DFT results

Task: estimate the PBEsol result for monoclinic Fe2As2O7 (space group C2/m) (remark: doubtful).
Answer: mean distance to the nearest neighbour 1.796 Å, lattice constant b 8.456 Å, lattice constant c 5.034 Å and mean distance from the As site to its 4 nearest neighbours 1.743 Å

Q: What does LDA give for tetragonal W3ZrTi2N6 (space group P4/mmm)?
A: The calculated band gap is 0.00 eV.